NbAl3 (space group I4/mmm), D022 structure, in uniaxial strain normal to (001), lateral lattice held by DFT-r2SCAN (remark: past the first instability in r2SCAN) → distance between the Nb-Al neighbours that the load stretches most (at 18% tensile strain) 3.173 Å, distance between the Nb-Al neighbours that the load stretches most (at 21% tensile strain) 3.224 Å, distance between the Nb-Al neighbours that the load stretches most (at 24% tensile strain) 3.276 Å, distance between the Nb-Al neighbours that the load stretches most (at 27% tensile strain) 3.328 Å, distance between the Nb-Al neighbours that the load stretches most (at 30% tensile strain) 3.381 Å